Simulation summary

trigonal Sc2InGaO6 [P-3m1, trigonal], (10-10) face, 8.7 Å thick by MACE-MPA-0 (machine-learned potential) -> surface energy σ 0.88 J/m^2
hexagonal CaCdPb [P-62m, hexagonal], (10-10) face, 13.3 Å thick by DFT (PBE) (remark: doubtful: it includes the strain energy of another functional's geometry) -> surface energy σ 0.74 J/m^2
zinc blende cadmium selenide, (110) face, 12.9 Å thick by RPBE (remark: doubtful: it includes the strain energy of another functional's geometry) -> surface energy σ 0.17 J/m^2
Sc2PtZn [Fm-3m], (110) surface, 4.6 Å film by DFT-LDA (remark: doubtful: it includes the strain energy of another functional's geometry) -> surface energy σ 1.41 J/m^2
TaW [Cmme], (110) surface, 7.9 Å film by EAM (force field) -> surface energy σ 2.63 J/m^2
tetragonal TiNbRu2 [P4/mmm, tetragonal], (110) face, 4.3 Å thick by revPBE (remark: doubtful: it includes the strain energy of another functional's geometry) -> surface energy σ 1.97 J/m^2
hexagonal HfSe [P-6m2, hexagonal], (11-20) face, 3.5 Å thick by DFT (PBEsol) -> surface energy σ 1.38 J/m^2
orthorhombic ZrSiC2 [Pmc2_1, orthorhombic], (010) face, 6.2 Å thick by DFT (PBE) -> surface energy σ 1.82 J/m^2
Nb3Mo4 [C2/m], (110) surface, 8.7 Å film by DFT (PBEsol) -> surface energy σ 3.06 J/m^2
Zr4CN [Cmmm], (010) surface, 7.7 Å film by SevenNet-l3i5 (machine-learned potential) -> surface energy σ 1.07 J/m^2
InN (indium nitride), (10-10) face, 12.3 Å thick by DFT (PBE) (remark: doubtful: it includes the strain energy of another functional's geometry) -> surface energy σ 1.25 J/m^2
trigonal TiWC [P3m1, trigonal], (11-20) face, 6.0 Å thick by PET-OMAD-S (machine-learned potential) -> surface energy σ 3.59 J/m^2
D0a MoNi3, (100) face, 6.4 Å thick by WC (remark: doubtful: it includes the strain energy of another functional's geometry) -> surface energy σ 2.56 J/m^2
orthorhombic In3PAs2 [Imm2, orthorhombic], (100) face, 8.5 Å thick by SevenNet-0 (machine-learned potential) -> surface energy σ 0.43 J/m^2
rock-salt TiN [Fm-3m], (110) surface, 6.0 Å film by DFT (PBEsol) (remark: doubtful: it includes the strain energy of another functional's geometry) -> surface energy σ 3.02 J/m^2
orthorhombic Hf2Nb3 [Fmmm, orthorhombic], (010) face, 9.8 Å thick by DFT (PBEsol) (remark: doubtful: it includes the strain energy of another functional's geometry) -> surface energy σ 2.01 J/m^2